formula & space group & system & theory & remark & result \\
\hline
Cu$_3$HgTe$_4$ & P$\bar{4}$3m & - & r2SCAN & - & density of states within about 0.2 eV of the Fermi level 0.582 states/eV per atom \\
ZrPtNi$_3$Pd & Cc & - & r2SCAN & - & volume 13.6 Å³/atom \\
Hf$_3$MoC$_4$ & I4/mmm & - & HISS & - & volume 11.7 Å³/atom \\
MnRh$_2$WO$_8$ & Cmmm & -1.2% (100) biaxial strain & PET-OMat-S (machine-learned potential) & - & volume 11.0 Å³/atom \\
CaCoFeGe2 & I-4m2 & same cell size and shape as CaIrFeGe2 & PBEsol+DMFT & - & largest lasting moment of a d shell in the paramagnet 0.596 μB; largest instantaneous moment of a d shell 1.856 μB; mass enhancement of the quasiparticles 1.566 \\
CaMgGe2P4 & I-4 & - & HSE06 & - & calculated smallest direct gap 1.759 eV; hole mass (harmonic mean over directions) 0.377 m_e \\
MnRh$_2$SeO$_8$ & P2/m & - & MACE-MPA-0 (machine-learned potential) & doubtful; without LO-TO splitting & top optical phonon 528 cm-1 \\
Nb$_5$C$_4$N & R$\bar{3}$m & pressure: 2.5 GPa & HSE06 & - & calculated band gap 0.00 eV \\